First-principles data

With r2SCAN meta-GGA, we obtain for interstitial Ag at the core of the 30° Shockley partial dislocation with S core atoms in ZnS (F-43m) (Burgers vector 1/6⟨112⟩, line along ⟨110⟩, glide plane (111), core structure: glide set, unreconstructed, one defect per 15.2 Å of line) a distance from Ag to its nearest atom (at the core, charge +1) of 2.34 Å, a Löwdin charge of Ag (at the core, charge +1) of 0.43 e, a distance of its best site from the core's centre (charge +1) of 0.4 Å and an excess Voronoi volume of its best site in the clean core (charge +1) of 3.0 %.

With DFT (PBEsol), we obtain for Ag_Ta at the 1/2⟨111⟩ screw dislocation in Ta (Im-3m) (slip vector 1/2⟨111⟩, line sense along ⟨111⟩, one defect per 8.5 Å of dislocation length) a distance from Ag to its nearest atom (at the core) of 2.77 Å, a Löwdin charge of Ag (at the core) of 0.65 e, a distance of its best site from the core's centre of 3.0 Å and an excess Voronoi volume of its best site in the clean core of 0.6 %.